DFT results

| Formula | Space group | Case | measured | Theory | Remark | Calculated VBM–CBM gap [eV] |
|---|---|---|---|---|---|---|
| C₁₆H₂₀S₂ | P1̄ | at p = 4 GPa | - | vdW-DF3-opt2 | - | 2.16 |
| FeRu₅Si₄ | P4/mmm | - | - | optB88-vdW | not the ground state | 0.00 |
| SrAuAs | P-6m2 | - | - | revTPSS | - | 0.00 |
| rock-salt YN | Fm-3m | +2% uniaxial strain along [001], other dimensions held | unstrained YN (Fm-3m): band gap 1.5 eV | HSE06 hybrid DFT | - | 1.08 |
| CN | Pnnm | at 16 GPa | - | HSE06 hybrid DFT | doubtful: the k-points may have missed a band edge, or a crossing of bands | 5.58 |
| Cr2Ir | Fd-3m | - | - | r2SCAN meta-GGA | - | 0.00 |
| V2CoIrSi2 | P-4m2 | +2% uniaxial strain along [110], other dimensions held | - | HSE06 hybrid DFT | - | 1.21 |
| rutile O₂Sn | P4₂/mnm | ε_biax = -0.75% in the (100) plane | O2Sn (P42/mnm): band gap 3.5 eV (n-type electrode) | DFT-LDA | - | 1.11 |
| Hf3ZrO8 | P-4m2 | - | - | DFT (PBEsol) | - | 4.24 |
| Co₃MoSi₄ | R3 | ε_biax = +0.5% in the (0001) plane | - | r2SCAN meta-GGA | - | 0.00 |
| Ti3TaZn2C2 | P3m1 | - | - | r2SCAN meta-GGA | - | 0.00 |
| AlAuB4 | P6/mmm | - | - | HSE12s | - | 0.00 |
| MoSe₃Sn₂Te₃ | P3m1 | - | - | HSE06 hybrid DFT | - | 0.00 |
| Al₃B₄Ca₂GaO₁₄ | R3 | - | - | HSE06 hybrid DFT | - | 6.36 |
| AsAuMg | P6₃/mmc | at the lattice parameters of MgAuP | - | sX-LDA | - | 0.00 |
| HfPtSi | P-62m | - | - | DFT (PBEsol) | - | 0.00 |
| Co₂Ni₃Pt₅ | C2/m | - | - | DFT (PBEsol) | - | 0.00 |
| GaRe₅ | Cmmm | - | - | PBEsol+SOC | - | 0.00 |
| C6H6N2OSe2 | P21 | - | - | revTPSS | - | 1.25 |
| C₁₄H₁₈Br₂At₂N₂ | P1̄ | at p = 4.5 GPa | - | r²SCAN0 | - | 3.83 |
| Al4Se4TeS | Pmm2 | -3% biaxial strain in the (100) plane | - | mBJ | - | 3.03 |
| C₆H₁₀Cl₄N₄Pd | P1̄ | at p = 1.5 GPa | - | HSE06+D3 | - | 3.53 |
| Cd₂Se₂TeZn | I4̄m2 | - | - | GW (G0W0 from r²SCAN) | - | 1.65 |
| Ni2In-type CaH2 | P63/mmc | started as Cmcm | - | HSE06 hybrid DFT | - | 1.52 |